Simulation summary

Formula & Space group & Case & Method & Remark & Result \\
\hline
gaseous Mo(NtBu)2Br2 & - & name: dibromobis(tert-butylimido)molybdenum & binary-encounter-Bethe (BEB) theory on Hartree-Fock orbitals with an ωB97M-V threshold & not checked against measurements & total electron-impact ionization cross section at 10 eV 0.184 Å²; total electron-impact ionization cross section at 12 eV 1.16 Å² \\
ZrCpCl3 adsorbed on Si-terminated ZrSi2(021) (axes c < a < b) & - & - & rev-vdW-DF2 & this method missed its lab check & adsorption energy (negative if bound) -1.55 eV; formation energy (against Zr(s), CH4(g), HCl(g) and H2(g)) -1.16 eV \\
amorphous multicomponent oxide with In, Ga and Zn cations in a mole ratio of 1:3:6 & - & O atom (of a hydroxyl; neighbours Zn at 2.01 Å (which has 4 O), Zn at 2.01 Å (4 O), Ga at 2.03 Å (5 O); H at 0.997 Å; 1.0 Å from the defect) at interstitial H (charge +1; as a hydroxyl; nearest metals Zn at 2.3 Å, Zn at 2.4 Å, Ga at 2.5 Å, Zn at 2.6 Å and Ga at 2.7 Å) & DFT-r2SCAN & such values missed their lab check; a learned potential made the glass & quadrupole coupling C_Q of ¹⁷O -4.13 MHz; field-gradient asymmetry η 0.48 \\
non-crystalline Ga2O3 & - & reaction Ga-O + H2S → Ga-SH + H-O of one molecule with one Ga-O bond, precursor state, intact molecule beside a representative 1.85 Å bond in a 126° Ga–O–Ga bridge, target Ga bound to 5 O, departing O to 2 Ga & r²SCAN+rVV10 & a learned potential made the glass; other bonds change too & distance from the attacked Ga to the leaving O 1.83 Å; distance from the attacked Ga to the molecule's S 2.69 Å; distance from the molecule's S to the transferred H 1.36 Å; distance from the leaving O to the transferred H 3.90 Å \\
c-In2O3 & - & interstitial carbon (C_i), charge state +4, free-carrier scattering neglected, defect concentration 1 × 10²⁰ cm⁻³, T = 300 K, RTA & PBEsol (partly with r²SCAN force constants) + T-matrix and Boltzmann transport & the same calculation in r2SCAN missed its lab check on dopants that give free carriers; the defect's scattering is probably a little low & phonon frequency (below which 50% of the heat is carried) 1.1 THz; phonon mean free path (below which 50% of the heat is carried) 170 nm \\
alpha-Al2O3 & R-3c & C on O's site next to C on O's site, charge -1, spin 1/2, about C1 symmetry, nucleus: Al with 5 O at 1.81 to 2.12 Å and 1 C at 1.99 Å, 1.99 Å from the atom with the most spin & r²SCAN on HSE06 geometries & - & quadrupole coupling eQVzz/h of ²⁷Al -12.1 MHz; net spin on the atom (in its Voronoi cell) 0.012 electrons \\
(0001)-oriented 4H-SiC with a single OH attached to every outermost silicon atom & - & Si atom (in SiH3; bonded to 3 H, and to O of the surface) of the adsorbed product of the step O-H* + SiH3(NiPr2) → O-SiH3* + HNiPr2, θ = 1.02 nm⁻² & PBEsol ΔSCF on r²SCAN+rVV10 geometries & its lab check passed, but had no case like this; an idealized termination; the product may have lower forms & core-level Si 2p3/2 binding energy (from the vacuum level of the adsorbate-free surface, calibrated to one measured line) 106.20 eV; core-level Si 2p3/2 binding-energy shift (relative to the substrate's own line) 0.90 eV \\
reaction Si2Cl6* → 2 SiCl3* on Co/Si-terminated CoSi(100) precovered with 2.6 acac per nm² & - & 1.56 nm² cell, acac: acetylacetonate & rev-vdW-DF2 & this method missed its lab check on clean surfaces' barriers; a lower path, on which other bonds change too, may exist & activation barrier from the adsorbed reactant 2.24 eV; energy of the transition state relative to the gas-phase reactant 1.71 eV \\
otherwise H-covered Si(111) & - & band of the antisymmetric Si-H stretch of SiH3 bonded to Si (one mode per cell) at the reacting site after the step Si2H6(g) → Si2H5* + H* (at two neighbouring top atoms (bare Si and bare Si)), 1.2 nm² cell & rev-vdW-DF2 & the product may have lower forms & harmonic wavenumber 2155 cm-1 \\
Pca2₁ ZrO2 with 3.12% Sc on cation sites and 1.56% Cl on anion sites & - & zero pressure, single Zr31ScO63Cl SQS realization, uniform (no nucleation or domain walls) switching via Pbcm with through-plane O displacement past the cations & r²SCAN+rVV10 & this method missed its lab check; real films switch at far lower fields & intrinsic coercive field from the path's steepest slope (forward) 12.4 MV/cm; intrinsic coercive field from the path's steepest slope (backward) 12.4 MV/cm \\
amorphous gallium zinc oxide with an atomic Ga:Zn ratio of 1:5 & - & H atom (neighbours Zn at 1.61 Å (which has 3 O), Zn at 1.67 Å (3 O); nearest O at 2.75 and 2.76 Å) at interstitial H (charge -1; as H on metal; nearest metals Zn at 1.6 Å, Zn at 1.7 Å, Ga at 3.3 Å, Zn at 3.4 Å and Zn at 3.5 Å) & HSE06 on r²SCAN geometries & such values missed their lab check, which had only other elements; a learned potential made the glass; usually not the lowest form at this charge; includes a lasting rearrangement of the glass & quadrupole coupling C_Q of ²H 0.070 MHz; field-gradient asymmetry η 0.51 \\
α-quartz SiO2 & P3221 & Mg on Si's site next to interstitial Li, net spin 1 μB at charge +2 and 2 μB at charge +1, in a metastable form at charge +1 & DD-r²SCAN & it has rearranged away from the named sites; the same atoms are lower as another defect & mass-weighted displacement ΔQ between the charge states (+2/+1) 9.82 amu^½ Å; largest displacement of an atom between the charge states (+2/+1) 1.11 Å \\
a shorted capacitor of tetragonal (P42/nmc) Hf0.5Zr0.5O2 (100) between Ni(001) electrodes & - & 8 cation planes thick, ordered alloy, clamped to the polar phase's lattice, pseudocubic indices, fourfold axis in the plane along the polar phase's long axis, fcc Ni strained to fit the film, abrupt single-domain model, at the narrower of its two interfaces & r²SCAN+rVV10 & not checked against measurements & areal density of contacts from the film's Hf to the electrode's Ni 11.4 per nm²; shortest length of contacts from the film's Hf to the electrode's Ni 2.75 Å; mean length of contacts from the film's Hf to the electrode's Ni 3.10 Å \\
SiO2 on the polar faces of 4H-SiC (model 3) & - & Si atom (bonded to 4 C at 1.87 to 1.90 Å; 5.8 Å from the defect's centre; 6.4 Å into the 4H-SiC from the interface at the C face (000-1) of 4H-SiC) at interstitial H (charge +1; 4.5 Å into the 4H-SiC from the interface at the Si face (0001) of 4H-SiC) in a stack & PBEsol ΔSCF on HSE06 geometries & atoms' shifts narrowly missed their lab check; one small model of the interface; the frozen core made Si's shifts 12% too large in test molecules & core-level Si 2p binding-energy shift (relative to the same atom without the defect) 0.25 eV; initial-state part of the Si 2p shift (relative to the same atom without the defect) 0.26 eV; final-state (screening) part of the Si 2p shift (relative to the same atom without the defect) -0.01 eV \\
ZnSe (F-43m) with I on 3.12% of the Se sites (6.9×10²⁰ cm⁻³) & - & periodic array of neutral dopants, at the undoped r2SCAN lattice, no spin-orbit coupling & TASK on r²SCAN geometries & the same calculation in HSE06 missed its lab check & rise of the absorption edge (undoped host with as many electrons in rigid bands) 1.156 eV; optical effective mass (undoped host with as many electrons in rigid bands) 0.412 m_e; unscreened plasma energy (undoped host with as many electrons in rigid bands) 1.52 eV \\
rutile GeO2 & - & carbon incorporated on the oxygen sublattice (CO), q = -1, S = 1/2, n_def = 1 × 10²⁰ cm⁻³, no scattering by free electrons or holes & PBEsol (partly with r²SCAN force constants) + T-matrix and Boltzmann transport & the same calculation in r2SCAN missed its lab check on dopants that give free carriers; the defect's scattering is probably a little low; leaves out scattering by the defect's spin or reorientation & mean phonon-defect scattering rate (1.5 THz) 0.13 ns⁻¹; mean phonon-defect scattering rate (2 THz) 0.36 ns⁻¹; mean phonon-defect scattering rate (3 THz) 2.2 ns⁻¹; mean phonon-defect scattering rate (4 THz) 17 ns⁻¹; mean phonon-defect scattering rate (6 THz) 44 ns⁻¹; mean phonon-defect scattering rate (8 THz) 37 ns⁻¹ \\